Task: estimate the r2SCAN+rVV10 result for one Cu atom on a free-standing octahedral (1T) SnS2 monolayer missing one S atom from its upper face (at the site where it settles coming from above) (remark: this method missed its lab check).
Answer: out-of-plane position relative to the sheet center plane 1.84 angstrom

Task: estimate the ωB97M-V/C-PCM//B3LYP-D4 with no outer waters result for the reaction [SiO2F(OH)]²⁻ + HF ⇌ [SiO2F2]²⁻ + H2O in aqueous solution (remark: not checked against measurements, and ωB97M-V/SMD's mean absolute error on binding constants is 8.1 log units).
Answer: logarithm of the equilibrium constant (log_10 K) at 25 °C 9.7

Q: What does DFT (r2SCAN) give for Si (space group Fd-3m) (in biaxial tension in (100), equal strains in the plane, free along its normal)?
A: The strain energy at 19.5% biaxial strain is 559.5 meV per atom and the strain energy at 20% biaxial strain is 577.2 meV per atom.

Task: estimate the DFT (LDA) result for Y-doped zinc-blende GaN (4.17% of cations replaced) (unstressed, disorder represented by a single Ga46Y2N48 quasirandom cell) (remark: not checked against measurements).
Answer: cell parameter a 4.487 angstrom

Q: What does DD-PBE0 on HSE06 geometries give for a vacancy of O in rutile SnO2 (space group P42/mnm) (charge +1, spin 1/2, about C2v symmetry, nucleus: O with 3 Sn at 2.05 to 2.12 Å, 2.05 Å from the atom with the most spin)?
A: The a_iso(¹⁷O) is -116 MHz, the anisotropic part b of the ¹⁷O hyperfine interaction (A∥ = a_iso + 2b) is -10.9 MHz, the oxygen-17 quadrupole coupling constant (QCC) is 7.79 MHz and the net spin within the atom's Voronoi cell is 0.081 electrons.

Q: What does r2SCAN+rVV10 give for the reaction O-H* + Ru(tmm)(CO)3 → O-Ru(CO)3(tmm·H)* (Ru(tmm)(CO)3 = tricarbonyl(trimethylenemethane)ruthenium) at a full inhibitor layer of 1,2,4-triazole (bound by triazole + OH* → C2H2N3* + H2O; 3.4 per nm²), less one molecule per cell, on amorphous SiO2 with 4.1 OH per nm² (1.45 nm² cell) (remark: not checked against measurements; one patch of a glass that a learned potential made; the slab has a lower form)?
A: The TS energy relative to separated reactants is 0.88 eV, the ΔE‡ (from the adsorbed state) is 1.54 eV, the change in transition-state energy on inhibition, inhibited minus uninhibited, most favourable site on each surface is 0.71 eV and the reaction energy from the separated reactants to the adsorbed products is -0.37 eV.

Task: estimate the LDA on r2SCAN+rVV10 geometries result for a shorted capacitor of polar (Pca21) Hf0.5Zr0.5O2 (001) between Ti-ended TiN(111) electrodes (8 cation planes thick, ordered alloy, rock-salt TiN strained to fit the film, abrupt single-domain model, polarization counted from cubic fluorite, with 1 O added for each outermost cation at its top interface, polarized away from the top interface) (remark: the same calculation in HSE06 missed its lab check; the film became distorted at an interface).
Answer: electron Schottky barrier height with polarization pointing away from the interface 1.25 eV, electron injection barrier at the electrode to which the polarization points 0.35 eV, hole barrier Φh at the interface with negative bound polarization charge 2.69 eV and p-type SBH (polarization into the interface) 3.59 eV

Task: estimate the LC-ωPBE-D3(BJ)/SMD//B3LYP-D4 result for aqueous-phase Si–H scission by HF2⁻ in the SiH2(SiH3)-H cluster model of Si (plus 3 explicit H2O, etchant conc. 1 M, proceeding associatively) (remark: this method missed its lab check; the change with temperature is unreliable).
Answer: log10 of the Eyring rate constant per bond (s⁻¹) at 80 °C and 1 M etchant 0.1